DFT results

dimolybdenum carbide [Pbcn], substitutional vanadium on the molybdenum site by r2SCAN meta-GGA → Bader charge of V 1.19 e, magnetic moment of V 0 μB, relaxation volume -2.4 Å³, shortest V-C distance 2.03 Å
iridium monosilicide [Pnma], vacancy-mediated vanadium diffusion, Ir-substitutional, in a pair with V_Ir, axes chosen so that c > a > b by r2SCAN meta-GGA → Bader charge of V (at the transition state) 1.09 e, magnetic moment of V (at the transition state) 1.20 μB, relaxation volume (at the transition state) 1.3 Å³, shortest V-Si distance (at the transition state) 2.46 Å, shortest V-Ir distance (at the transition state) 2.79 Å
additional vanadium atom in the amorphous Ti38B25N37 matrix, relaxation started from the biggest holes in the network, averaged over sites by r2SCAN meta-GGA (remark: a learned potential made the glass) → Bader charge of V (at the easiest hop's saddle) 1.14 e, Bader volume of V (at the easiest hop's saddle) 10.6 Å³, magnetic moment of V (at the easiest hop's saddle) 1.00 μB, distance from V to its nearest atom (at the easiest hop's saddle) 1.93 Å